Calculated properties

Sr2Se3 in C2/c was studied in r²SCAN+rVV10, where its average net Bader charge per Sr atom equals 1.50 e and its average net Bader charge per Se atom equals -1.00 e.
Ba₂AgSn₆ in P3̄m1, no. 164 was studied in DFT-r2SCAN, where its average net Bader charge per Ba atom equals 1.22 e, its average net Bader charge per Ag atom equals -0.35 e and its average net Bader charge per Sn atom equals -0.35 e.